Calculated properties

Within revTPSS, CuAu-ordered Ga₀.₅Al₀.₅N (uniaxial [001] strain of +3%) is found to have an energy relative to the unstrained cell of 5.079 meV/atom and a uniaxial stress, positive in tension of 5.274 GPa.
Within GGA-PBE, ordered Sc₀.₈Al₀.₂N (No. 139) (at 7.5 GPa) (remark: doubtful: the gap is so narrow that the bands may be crossed or inverted) is found to have a calculated smallest direct gap of 0.056 eV.
Within GGA-PBEsol, tungsten phosphide (No. 187) (ε_biax = +3% in the (0001) plane) is found to have a density of states within about 0.2 eV of the Fermi level of 0.465 states/eV per atom, a mean Fermi velocity of 5.890 10⁵ m/s, an energy relative to the unstrained cell of 30.48 meV/atom and a mean in-plane stress, positive in tension of 10.97 GPa.
Within MACE-MPA-0 (machine-learned potential), Cd3Ga2SnO8 (Cm) (-2% biaxial strain in the (100) plane) is found to have a volume of 13.1 Å³/atom.